Computed values

Crystal & Symmetry & Case & Method & Remark & Result & expt. \\
\hline
rs-AlN with 66.7 cation% Sc & - & zero external stress, random alloy modelled by one Sc₃₂Al₁₆N₄₈ SQS & DFT (LDA) & - & lattice constant a 4.312 Å & - \\
layered hexagonal (held flat) AlN with Yb on 4.17% of the cation sites & - & stress-free, one quasi-random Al46Yb2N48 cell & r2SCAN+rVV10 & not checked against measurements & lattice constant a 3.316 Å; lattice constant c 4.179 Å & - \\
YMgCu4 & F-43m & - & RPBE & - & lattice constant a 7.3251 Å & - \\
layered hexagonal (held flat) GaN with Sc on 33.3% of the cation sites & - & clamped to the wurtzite phase's (0001) plane at -1% biaxial strain, one quasi-random Ga32Sc16N48 cell & DFT-PBEsol & not checked against measurements & lattice constant a 3.266 Å; lattice constant c 4.910 Å & - \\
zinc-blende-type Al₀.₇₅Sc₀.₂₅N alloyed with Ti, with cation-site fractions of 18.8% Ti and 6.25% compensating vacancies & - & zero external stress, random alloy modelled by one Al₂₄Sc₁₂Ti₉N₄₈ SQS & DFT-r2SCAN & not checked against measurements & lattice constant a 4.542 Å & - \\
polar orthorhombic (Pca21) HfO2 with Sc on 3.12% of the cation sites and Ta on 3.12% of the cation sites & - & stress-free, one quasi-random Hf30ScTaO64 cell & DFT (LDA) & not checked against measurements & lattice constant a 5.178 Å; lattice constant b 4.972 Å; lattice constant c 4.993 Å & - \\
Pca2_1 HfO₂:(Y,Gd) with 3.12% Y and 3.12% Gd on the cation sublattice and 1.56% charge-compensating V_O on the O sublattice & - & zero external stress, random alloy modelled by one Hf₃₀YGdO₆₃ SQS & DFT-r2SCAN & not checked against measurements & lattice constant a 5.264 Å; lattice constant b 5.047 Å; lattice constant c 5.089 Å & - \\
polar orthorhombic ZrO₂ (space group 29) with a cation-site Te fraction of 12.5% & - & zero external stress, random alloy modelled by one Zr₂₈Te₄O₆₄ SQS & DFT-HSE06 & not checked against measurements & lattice constant a 5.323 Å; lattice constant b 5.089 Å; lattice constant c 5.098 Å & - \\
polar orthorhombic (Pca21) ZrO2 with Mg on 3.12% of the cation sites and compensating vacancies on 1.56% of the O sites & - & (001) film at +3% biaxial strain, one quasi-random Zr31MgO63 cell & DFT-r2SCAN & not checked against measurements & lattice constant a 5.435 Å; lattice constant b 5.222 Å; lattice constant c 5.036 Å & - \\
wurtzite GaN alloyed with Sr and Hf at 4.17% and 4.17% of the cation sites, respectively & - & zero external stress, random alloy modelled by one Ga₄₄Sr₂Hf₂N₄₈ SQS & DFT-r2SCAN & not checked against measurements & lattice constant a 3.234 Å; lattice constant c 5.228 Å & - \\
layered hexagonal (held flat) AlN with Mg on 12.5% of the cation sites and Sn on 12.5% of the cation sites & - & stress-free, one quasi-random Al36Mg6Sn6N48 cell & DFT-r2SCAN & not checked against measurements & lattice constant a 3.370 Å; lattice constant c 4.298 Å & - \\
B3-type AlN with Gd at 33.3% cation-site occupancy & - & zero external stress, random alloy modelled by one Al₃₂Gd₁₆N₄₈ SQS & DFT-PBEsol & not checked against measurements & lattice constant a 4.670 Å & - \\
(Mg, Si)-codoped AlN in the rocksalt structure (16.7% and 16.7% of cation sites, respectively) & - & zero external stress, random alloy modelled by one Al₃₂Mg₈Si₈N₄₈ SQS & r2SCAN+rVV10 & not checked against measurements & lattice constant a 4.047 Å & - \\
AlN (wurtzite), Er content 33.3% of cation sites & - & zero external stress, random alloy modelled by one Al₃₂Er₁₆N₄₈ SQS & DFT-HSE06 & not checked against measurements & lattice constant a 3.340 Å; lattice constant c 5.157 Å & - \\
Heusler Ni₂HfAl & Fm3̄m, no. 225 & - & RPBE & - & lattice constant a 6.146 Å & a = 6.081 Å (Cu2MnAl type) \\
SrTiO₃ (perovskite, 4 f.u. cell, 1 Ba in place of Sr) & - & (001) film at -3% biaxial strain, space group Cmm2, pseudocubic axes a ≤ b & r2SCAN+rVV10 & not checked against measurements; for one orientation of the dopants & lattice constant a 3.806 Å; lattice constant b 3.806 Å; lattice constant c 4.082 Å; volume per formula unit 59.14 Å³; mean bond angle at the anions that join octahedra 170.7 degrees & - \\